First-principles data

Formula, Space group, System, Method, Remark, Result
MgVO3, "Cmcm, #63", "ε_biax = -3% in the (010) plane, all other strains zero", HSE, -, net magnetization 0.20 μB/atom
MoTiCSi, "R3m, #160", pressurized to 6 GPa, BLYP, -, electronic density of states near the Fermi level (within about 0.2 eV) 0.795 states/eV per atom; avg. Fermi velocity v_F 3.345 10⁵ m/s
NaPuCO5, P63/mmc, +2.4% biaxial strain in the (11-20) plane, GGA-PBEsol, -, maximum atom-resolved spin moment 2.364 μB; energy relative to the unstrained structure 3.638 meV atom⁻¹; mean in-plane normal stress in the tension-positive convention 1.825 GPa
ordered Zr0.5Ti0.5Se2, "P2/m, #10", (001) in-plane biaxial strain of -3%, HSE06+D3(BJ), -, electronic density of states near the Fermi level (within about 0.2 eV) 0.091 states/eV per atom; energy relative to the unstrained structure 14.15 meV atom⁻¹; mean in-plane normal stress in the tension-positive convention -3.608 GPa
Fe7Al2, P-3m1, -, GGA-PBEsol, -, net magnetization 1.55 μB/atom
elemental bismuth, "Pnma, #62", -, DFT-LDA, -, electronic density of states near the Fermi level (within about 0.2 eV) 0.450 states/eV per atom; avg. Fermi velocity v_F 6.018 10⁵ m/s
silver nickel oxide, "C2/c, #15", -, AM05, -, calculated bandgap energy 0.00 eV
diplatinum silicide, "Fm-3m, #225", -, GGA-PBEsol, -, electronic density of states near the Fermi level (within about 0.2 eV) 0.577 states/eV per atom; avg. Fermi velocity v_F 5.053 10⁵ m/s
La5Ag4Cd, "P4/mmm, #123", -, r²SCAN, -, ΔE_f -0.30 eV atom⁻¹
Ag2HgSbTe4, "I-42m, #121", -, BEEF-vdW, -, V/N 37.0 A^3/atom
Gd9ZnGa2, Cmmm, -, HSE, -, V/N 29.5 A^3/atom
KHfS2, "R-3m, #166", -, PET-OMAD-S (machine-learned potential), -, V/N 21.2 A^3/atom
LaSn, "Pm-3m, #221", -, GGA-PBEsol, -, V/N 29.7 A^3/atom
PbSi5, "Fmm2, #42", -1% uniaxial strain parallel to [100], r²SCAN, -, "electronic density of states near the Fermi level (within about 0.4 eV) 0.106 states/eV per atom; energy relative to the unstrained structure 0.974 meV atom⁻¹; σ (uniaxial, tension positive) -1.220 GPa"
Sc4Ru2NiGa, "R-3m, #166", -, SevenNet-0 (machine-learned potential), -, bulk modulus B 123 GPa
MoMn3Se4, "P-43m, #215", -, GGA-PBEsol, doubtful, ΔE_f -0.29 eV atom⁻¹